NaZnAs (P4/nmm), valence-band holes / r2SCAN + SOC (remark: The undoped crystal's own electrons and holes change the coefficient by 10 μV/K or more up to 10¹⁸ per cm³ at 900 K, and the second set's often at heavier doping and lower temperature too. Those values hang on the gap, and on giving electrons and holes the same relaxation time. r2SCAN usually makes a gap too narrow) / absolute Seebeck coefficient S(T = 600 K) at doping level N = 1e+18 cm⁻³ 633 μV/K / absolute Seebeck coefficient S(T = 600 K) at doping level N = 1e+19 cm⁻³ 437 μV/K / absolute Seebeck coefficient S(T = 600 K) at doping level N = 1e+20 cm⁻³ 254 μV/K / absolute Seebeck coefficient S(T = 600 K) at doping level N = 1e+21 cm⁻³ 101 μV/K
SrAgAs (P63/mmc), electrons / HSE06 + SOC / maximum PF/τ at 300 K with a Seebeck coefficient of at least 100 μV/K in magnitude 1.1 ×10¹⁰ W/(m K² s)
ScIn2CrO6 (R3) / r2SCAN+U / max. phonon frequency 674 cm-1 / frequency of the highest longitudinal optical (LO) mode at the Γ point 663 cm-1 / phonon band center 357 cm-1 / Debye temp. (from avg. phonon frequency) 685 K / width of the widest forbidden frequency range between phonon bands 35 cm-1 / zero-point energy 66.4 meV/atom
Al2(HPO3)3 (P63/m), at 600 K / r²SCAN / v_median of heat carriers along the axis of largest κ 3.5 km/s / median relaxation time of heat-carrying phonons along the highest-κ direction 3.7 ps
BaAl2Sb2O7 (R32) / r²SCAN / vibrational contribution to the free energy at 50 K 69 meV/atom / vibrational contribution to the free energy at 100 K 66 meV/atom / vibrational contribution to the free energy at 200 K 54 meV/atom / vibrational contribution to the free energy at 298 K 34 meV/atom / vibrational contribution to the free energy at 600 K -61 meV/atom / vibrational contribution to the free energy at 1000 K -242 meV/atom
CeH2CP2O6 (C2/m) / r2SCAN+U / specific heat capacity at constant volume cV (T = 298 K) 0.549 kJ/(kg K)
ordered Ge0.25Si0.75 (P-4m2) / r²SCAN (remark: signs depend on the cell's orientation) / second-order nonlinear coefficient d31 1.51 pm/V
Ag2BeSnTe4 (I-42m) / r2SCAN+rVV10 / silver phonon band centre 83 cm-1 / beryllium phonon band centre 386 cm-1 / tin phonon band centre 124 cm-1 / tellurium phonon band centre 108 cm-1
FeSb2O6 (P42/mnm) / r2SCAN+U / Fe spin moment magnitude (with SOC) 3.47 Bohr magnetons
K2ZnSb(SH)S3 (P-1) / r²SCAN / frequency ω of the strongest infrared-active mode 305 cm-1 / intensity of the strongest IR band 412 km/mol / total infrared absorption intensity 1862 km/mol / highest polar longitudinal optical phonon frequency 2651 cm-1
nickel monosilicide (Pmmn) / r²SCAN / nickel phonon band centre 199 cm-1 / silicon phonon band centre 308 cm-1
normal spinel magnesium gallate / r²SCAN / hull distance 20 meV/atom / E_coh per atom 5.05 eV per atom / mass density 5.22 g/cc [measured: density = 5.317 g/cm³ (spinel, single crystal, X-ray density)]